Simulation summary

Calculations on a (010)-oriented surface of arsenopyrite-type FeAsSe (5.8 Å slab) with HISS (remark: doubtful: it includes the strain energy of another functional's geometry) yield a surface energy σ of 1.08 J m⁻². With HISS, we obtain for a (100)-oriented surface of Zr8Au in I4/mmm (19.1 Å slab) (remark: doubtful: it includes the strain energy of another functional's geometry) a surface energy σ of 1.86 J m⁻².